Calculated properties

1. GeSi2N4 (Imma), +2.4% uniaxial strain along [100], other dimensions held: GFN1-xTB (tight binding) computed direct gap Eg,dir 1.110 eV
2. HfZrO₄ (I4₁/a): LDA computed direct gap Eg,dir 4.244 eV
3. Mg₂InVO₆ (Cc), biaxially strained by +1% in the (001) plane: SCAN computed direct gap Eg,dir 2.311 eV
4. Ba2ZrTiO6 (P4/mmm), at 12 GPa: r²SCAN+SOC computed direct gap Eg,dir 2.904 eV
5. WMoS₄, atomically thin sheet, uniaxially strained in-plane by +2%, normal to a shortest lattice vector: HSE06 computed direct gap Eg,dir 2.260 eV
6. PbSiP2 (R3m), +1.6% biaxial strain in the (0001) plane: r²SCAN+rVV10 computed direct gap Eg,dir 1.110 eV
7. In₆PAs₂Sb₃ (P3m1): PBE (remark: doubtful: the gap is so narrow that the bands may be crossed or inverted) computed direct gap Eg,dir 0.045 eV
8. BeZn₃S₄ (P3m1), ε_biax = +2% in the (112̄0) plane, all other strains zero: PBE0@PBE computed direct gap Eg,dir 4.258 eV
9. TiCl₄ (P2/c), with the lattice vectors of HfCl₄: HSE06 computed direct gap Eg,dir 3.790 eV
10. W₃MoO₁₂ (Amm2): PBEsol computed direct gap Eg,dir 0.335 eV
11. Ag₆STeBr₂ (C2): r2SCAN computed direct gap Eg,dir 0.808 eV
12. Ag₅FBr₄ (I4/mmm), at 1.5 GPa: PBEsol (remark: doubtful: the gap is so narrow that the bands may be crossed or inverted) computed direct gap Eg,dir 0.963 eV
13. TeI, atomically thin sheet, ε_biax = -1.5% in plane: HSE06@PBE computed direct gap Eg,dir 1.503 eV
14. Cd3Zn3S5Se (Cm): LDA computed direct gap Eg,dir 1.116 eV
15. ZrSiC₂ (R3m): r²SCAN0 computed direct gap Eg,dir 2.590 eV
16. B₃Ta₃N₈ (Pm): PBE computed direct gap Eg,dir 1.403 eV